TaNbSn4 [I4/mcm], Pb substituting for Sn, 1 in 16 | DFT-r2SCAN | substitution energy 0.4 eV
A15 Nb3Ge [Pm-3n], Rh substituting for Ge, 12.5% Rh | r²SCAN+D3(BJ)-ATM | density of states within about 0.4 eV of the Fermi level 0.924 states/eV per atom
BiSc2NaO6 [R3], neutral oxygen vacancy (4-fold site), 40-atom supercell, referenced to the pure elements | optPBE-vdW (remark: doubtful: it includes the strain energy of another functional's geometry) | defect formation energy 2.4 eV
Ra3BaF8 [Pm-3m] | r²SCAN+D3(BJ) | hole mass (harmonic mean over directions) 3.285 m_e | highest zone-centre vibration of the computed cell 310.4 cm⁻¹ | energy of mixing from RaF2 and BaF2 in the Fm-3m structure 2.242 meV/atom
RhIn2 [I4/mcm], (101) surface, 8.6 Å film | DFT-PBEsol (remark: doubtful: the cells may differ in a second way, such as a distortion that only some of them made, so their differences needn't come from the stated change) | mean distance to the nearest neighbour 2.653 Å | distance between the film's outermost nuclei 7.104 Å | shortest distance between two atoms 2.621 Å
B2 ScZn [Pm-3m], (110) surface, 9.3 Å film | DFT-r2SCAN | surface energy 1.5 J/m²
NiPtTi2Si2 [R3m], neutral silicon vacancy (4-fold site), supercell size: 24 atoms | DFT-HSE06 | calculated widest gap near the Fermi level 0.386 eV | calculated gap between filled and empty levels 0.067 eV
Au2CuSn4 [C2/m] | DFT-r2SCAN | shortest distance between two atoms 2.679 Å